* AgMgVO4 (Pnma), F on O's site, site 4c at 0.38 0.25 0.71, in equilibrium with the phases into which the crystal would decompose: r2SCAN with HSE06 band edges midgap formation energy 1.39 eV
* ordered BeTe$_{0.5}$Se$_{0.5}$ (I-42d), Li substituting for Be, in the growth limit that most favours this defect: r2SCAN with HSE06 band edges (remark: further charges may be stable) midgap formation energy 0.27 eV
* Ba$_2$SrTeO$_6$ (R-3), Li substituting for Sr, in the growth limit that most favours this defect: r2SCAN with HSE06 band edges midgap formation energy -0.41 eV
* barium cadmium tantalum oxide (Ba$_3$CdTa$_2$O$_9$) (P-3m1), Cd vacancy, in the growth limit that most favours this defect: r2SCAN with HSE06 band edges (remark: further charges may be stable) midgap formation energy 0.25 eV